Computed values

Calculations on the (11-20) face of ZnTe [P6_422] (9.2 Å thin film) with PET-OMat-S (machine-learned potential) yield a surface energy of 0.3 J m-2. As measured, ZnTe (F-43m) has a surface energy of 0.56 J/m² ((110) face, fracture energy, fracture experiments). Calculations on Sn2CaP2 [R-3m] with DFT-HSE06 yield an electronic density of states near the Fermi level (within about 0.4 eV) of 0.093 states/eV per atom. With MS-PBEl, we obtain for a neutral nickel vacancy (site 2 of 2) in Ni3RuSi8 [Fmmm] (periodic cell with 24 atoms) an electronic density of states near the Fermi level (within about 0.4 eV) of 0.247 states/eV per atom. With DFT-r2SCAN, we obtain for a neutral Mo-on-Pt antisite in TiMo5PtAl [Pmm2] (32-atom cell) an electronic density of states near the Fermi level (within about 0.4 eV) of 0.863 states/eV per atom. Calculations on the (110) face of ZnAuGe [F-43m] (10.7 Å thin film) with DFT (LDA) yield a WF of 4.9 eV. With DFT-PBEsol, we obtain for CaNiSiGe2 [I4mm] a formation energy from the elements of -0.5 eV atom⁻¹. With DFT-r2SCAN, we obtain for YSc2Te4 [C2/m] an average volume per atom of 31 A^3/atom. Calculations on a tungsten atom occupying a tantalum lattice site in 1:2 ordered perovskite Ta2CoBa3O9 (sublattice concentration 1/4) with rev-vdW-DF2+U yield a total spin magnetic moment of the cell of 5.001 μ_B and a maximum local spin moment of 2.685 μ_B. Calculations on Sn3RuLa [I4mm] with DFT-HSE06 yield an electronic density of states near the Fermi level (within about 0.2 eV) of 0.328 states/eV per atom. Calculations on the (110) face of CuNi2Ru2 [I4/mmm] (7.4 Å thin film) with DFT-HSE06 yield an electronic density of states near the Fermi level (within about 0.2 eV) of 0.674 states/eV per atom. With DFT-PBEsol, we obtain for a germanium atom occupying an antimony lattice site (site 2 of 3) in Cu3PdBa2Sb4 [C222] (sublattice concentration 1/12) a substitution energy of 0.3 eV. With DFT-PBEsol, we obtain for WTiN2 [P3m1] an electronic density of states near the Fermi level (within about 0.4 eV) of 0.576 states/eV per atom. Calculations on Fe2S3 [R-3c] with v2-sregTM yield an electronic density of states near the Fermi level (within about 0.4 eV) of 0.675 states/eV per atom. With MS1, we obtain for ZrAuAgK2S4 [C222] a calculated bandgap of 1.8 eV. Calculations on the (101) surface of NiAu4Cu5 [P4/mmm] (11.0 Å film) with DFT-HSE06 yield a WF of 4.8 eV. Calculations on Tl2MgCl4 [C2/m] with SCAN (remark: doubtful: it includes the strain energy of another functional's geometry) yield a formation energy from the elements of -1.6 eV atom⁻¹. Calculations on Ru6V5Mg [Immm] with DFT-PBEsol yield a formation energy from the elements of -0.2 eV atom⁻¹. Calculations on the (110) face of AuNb [P4/mmm] (6.0 Å thin film) with DFT-r2SCAN yield a surface energy of 1.9 J m-2. With DFT (LDA), we obtain for the (11-20) face of Cd2Mg2KAs3 [R-3m] (11.0 Å thin film) an ionization energy of 4.5 eV. Calculations on the (001) surface of Ba2TaN3 [C2/c] (19.7 Å film) with HSE12s yield an electron affinity (EA) of 1.3 eV. With DFT-r2SCAN, we obtain for NbTiZrN3 [I4mm] an a of 3.130 Å, a length of lattice vector c of 13.35 Å, a mass density of 6.955 g/cm3, a ⟨dNN⟩ of 2.141 Å and a smallest interatomic separation of 2.103 Å. Calculations on an arsenic atom occupying a silicon lattice site (11-fold site) in Ni2Si [P-62m] (sublattice concentration 1/9) with DFT-r2SCAN yield an a of 6.308 Å, a length of lattice vector c of 2.845 Å, an average nearest-neighbor distance at the 11-coordinate dopant site of 2.511 Å and a ΔV_atom/V_atom of 1.812 %. Calculations on Ga3Cu12Ge [Fmm2] with PET-OMAD-S (machine-learned potential) yield a formation energy from the elements of -0.1 eV atom⁻¹. Calculations on a neutral H interstitial in Heusler ZrAu2In [Fm-3m] (32-atom cell) with BLYP yield an electronic density of states near the Fermi level (within about 0.4 eV) of 0.407 states/eV per atom. Calculations on a neutral Mo vacancy (site 1 of 2) in Ta2Mo2S7Te [P3m1] (36-atom cell, from the pure elements) with SCAN+rVV10 (remark: doubtful: it includes the strain energy of another functional's geometry) yield a formation energy of 6.2 eV. Calculations on a (110) thin film of SnCaO3 (with a thickness of about 12 Å, orientation given in the ordered crystal's own axes) with MS1 yield an electron affinity (EA) of 3.7 eV. With DFT-HSE06, we obtain for a fluorine atom occupying an oxygen lattice site (site 4 of 4) in monazite-type CaSeO4 (sublattice concentration 1/16) an a of 6.829 Å, a lattice constant b of 7.221 Å, a length of lattice vector c of 8.223 Å, an average nearest-neighbor distance at the doped site of 2.224 Å and a ΔV_atom/V_atom of 1.584 %. Calculations on the (100) face of PdRhLaSbAs [P4/nmm] (8.9 Å thin film) with r2SCAN+SOC yield an electronic density of states near the Fermi level (within about 0.2 eV) of 0.558 states/eV per atom. Calculations on Ti4Rh8NiPd3 [I4/mmm] with DFT-PBEsol yield an electronic density of states near the Fermi level (within about 0.4 eV) of 0.842 states/eV per atom and a mixing energy relative to TiRh2Ni and TiRh2Pd in the P4/mmm structure of 3.128 meV atom⁻¹. With OFR2, we obtain for a tin atom occupying an aluminum lattice site in YAP (AlYO3) (sublattice concentration 1/8) a calculated widest band gap in the vicinity of the Fermi level of 3.860 eV and a calculated HOMO-LUMO energy gap ΔEHL of 0.285 eV. Calculations on a neutral nitrogen vacancy (next to 1 Ge, 2 Si and 1 Sn) in SnGe3Si2N8 [C2/m] (supercell size: 28 atoms, reference: pure elements) with DFT-HSE06 (remark: doubtful: it includes the strain energy of another functional's geometry) yield a formation energy of 2.7 eV. With DFT-PBEsol, we obtain for a beryllium atom occupying a tin lattice site in pyrite-type SnO2 [Pa-3] (sublattice concentration 1/16) a total spin magnetic moment of the cell of 2 μ_B and a maximum local spin moment of 0.428 μ_B.